Q: What does DFT (LDA) give for the (010) surface of ScBi3Se6 (P21/m) (8.0 Å film) (remark: doubtful: it includes the strain energy of another functional's geometry)?
A: The surface energy is 0.48 J m⁻².

Task: estimate the MACE-MPA-0 (machine-learned potential) result for the (101) face of tetragonal intermetallic Fe2PtPdNi2 (P4/mmm) (5.1 Å thick).
Answer: surface energy 1.90 J m⁻²

Task: estimate the DFT (r2SCAN) result for the (100) surface of Ca3HfZr2N6 (C2/m) (7.0 Å film).
Answer: surface energy 1.08 J m⁻²

Q: What does DFT-PBEsol give for the (11-20) face of rhombohedral HoTlSe2 (holmium thallium selenide) (R-3m) (4.1 Å thick)?
A: The surface energy is 0.49 J m⁻².